DFT results

- thermal ALD of NbSi2 on Si-terminated NbSi2(10-12) from NbI5, then SiH2I2, doses: 10 Pa for 2 s then 100 Pa for 10 s, with 5 s purges: a mean-field microkinetic model on rev-vdW-DF2 (worse than guessing on published processes) (remark: this model missed its lab check; saturation is unsure, as dense layers rebuild the surface; by-products leave only because the model's crowding weakens their binding; self-limited growth; the outcome rests on a by-product's vapour pressure, which is very unsure) net growth per cycle (GPC) of Nb at 100 °C 0.19 atoms/nm², net growth per cycle (GPC) of Si at 100 °C 0.38 atoms/nm²
- gas-phase ion-pair formation e⁻ + Al(MeCp) → Al⁺ + MeCp⁻ + e⁻: CCSD(T)//ωB97X-D3(BJ) (remark: not checked against measurements) thermochemical reaction threshold ΔE(0 K) 8.25 eV